First-principles data

At the RPBE//rev-vdW-DF2 level, Al(CH3)3 adsorbed on Al/Ni-terminated NiAl(110) precovered with 8.5 CO per nm² (0.94 nm² cell) (remark: a rough estimate, and no saddle) shows an energy to press the molecule through the layer, relative to the gas of 3.31 eV.
According to r2SCAN+rVV10//rev-vdW-DF2, H2 adsorbed on Mo(110) precovered with 12.5 CO per nm² (1.12 nm² cell) (remark: a rough estimate, and no saddle) has an energy to press the molecule through the layer, relative to the gas of 0.04 eV.